* low-density a-InGaZnO4 (ρ = 4.75 g/cm³), H atom (neighbours Zn at 1.74 Å (which has 3 O); nearest O at 2.33 and 2.54 Å) with the most spin in its sphere at interstitial H (charge 0; as H on metal; nearest metals Zn at 1.7 Å, In at 2.6 Å, In at 2.8 Å, In at 3.0 Å and Ga at 3.2 Å): LAK on r2SCAN geometries (remark: a learned potential made the glass; the structure isn't a minimum in HSE06; this form is never the stable one in HSE06) atomic s spin population ρs in the PAW sphere 0.261 electrons